Computed values

1. zircon-type TiSiO₄: PBEsol orientationally averaged effective hole mass (harmonic average) 1.829 mₑ
2. cubic LiTaFeSn [F-43m]: HLE16 orientationally averaged effective hole mass (harmonic average) 1.103 mₑ
3. orthorhombic Sc₂SeSF₂ [Pmm2], 3 + 3 superlattice: r2SCAN orientationally averaged effective hole mass (harmonic average) 0.525 mₑ
4. orthorhombic Sr₂SiGeO₆ [Pmma], 2 + 2 superlattice: r2SCAN orientationally averaged effective hole mass (harmonic average) 1.125 mₑ, median energy of optical excitations 11.31 eV
5. orthorhombic LiBaCaCuO₄ [Pmmm], 1 + 1 superlattice: BEEF-vdW orientationally averaged effective hole mass (harmonic average) 1.065 mₑ
6. LiScS2 [P3m1]: PBEsol orientationally averaged effective hole mass (harmonic average) 0.476 mₑ, median energy of optical excitations 4.865 eV
7. Li3AgH4Se4 [P2]: rSCAN orientationally averaged effective hole mass (harmonic average) 0.763 mₑ
8. tetragonal Hf₂SiGeO₈ [I-4m2], 1 + 1 superlattice: HSE06 orientationally averaged effective hole mass (harmonic average) 2.661 mₑ